Calculated properties

transition-state theory on optB88-vdW//r2SCAN+rVV10 run on clean copper (111) surface, tetrakis(dimethylamido)hafnium adsorbed on a full inhibitor layer of thiophene (bound by thiophene → C4H3S* + ½ H2; 4.7 per nm²), 10 Pa gas pressure, 1.48 nm² cell (remark: not checked against measurements; with estimated vibrations) finished: log10 of the equilibrium fractional coverage by the intact molecule, ignoring reactions (250 °C) = -9.1
transition-state theory on rev-vdW-DF2//r2SCAN+rVV10 run on amorphous SiO2 with 4.1 OH per nm², tetraisopropoxohafnium adsorbed, 1.45 nm² cell, gas at 10 Pa (remark: not checked against measurements; one patch of a glass that a learned potential made; the slab has a lower form) finished: log10 of the equilibrium fractional coverage by the intact molecule, ignoring reactions (250 °C) = -3.4
transition-state theory on rev-vdW-DF2//r2SCAN+rVV10 run on clean tungsten (110) surface, tetrakis(dimethylamido)hafnium adsorbed on a full inhibitor layer of benzenethiol (bound by PhSH → C6H5* + S* + ½ H2; 2.0 per nm²), 10 Pa gas pressure, 1.48 nm² cell (remark: not checked against measurements; with estimated vibrations) finished: log10 of the equilibrium fractional coverage by the intact molecule, ignoring reactions (250 °C) = -7.8
transition-state theory on optB88-vdW//r2SCAN+rVV10 run on amorphous Si₃N₄ film surface with NH₂ and NH site densities of 4.3 and 4.3 nm⁻², respectively, Co(CO)3(NO) adsorbed, 10 Pa gas pressure, 1.16 nm² cell (remark: not checked against measurements; one patch of a glass that a learned potential made; the reference surface relaxed to a lower form; the slab has a lower form) finished: log10 of the equilibrium fractional coverage by the intact molecule, ignoring reactions (250 °C) = -7.8
transition-state theory on r2SCAN+rVV10 run on amorphous Al2O3 with 7.2 OH per nm², Mo(CO)6 adsorbed on a full inhibitor layer of butylphosphonic acid (bound by BuPO3H2 + OH* → PC4H10O3* + H2O; 5.4 per nm²), 1.11 nm² cell, gas at 10 Pa (remark: not checked against measurements; one patch of a glass that a learned potential made; the reference layer relaxed to a lower form; the slab has a lower form; with estimated vibrations) finished: log10 of the equilibrium fractional coverage by the intact molecule, ignoring reactions (250 °C) = -8.8
transition-state theory on rev-vdW-DF2//r2SCAN+rVV10 run on bare Ru(0001), trimethylaluminium adsorbed on a full inhibitor layer of aniline (bound by aniline → C6H6N* + ½ H2; 1.9 per nm²), 1.57 nm² cell, gas at 10 Pa (remark: not checked against measurements; with estimated vibrations) finished: log10 of the equilibrium fractional coverage by the intact molecule, ignoring reactions (250 °C) = -1.2
transition-state theory on rev-vdW-DF2//r2SCAN+rVV10 run on TiN(100) (clean surface), MoCl5 adsorbed on a full inhibitor layer of pivalic acid (bound by tBuCOOH → C5H9O2* + ½ H2; 3.9 per nm²), less one molecule per cell,, 10 Pa gas pressure, 1.78 nm² cell (remark: not checked against measurements; each molecule is taken to wait as the bound ion; the adsorbed precursor is ionized, so this holds only at about one per cell; with estimated vibrations) finished: log10 of the equilibrium fractional coverage by the intact molecule, ignoring reactions (400 °C) = -4.1